- LiYVWO6 in P4_2/n: r²SCAN+U density 6.53 g/cm³, energy above competing phases 64 meV/atom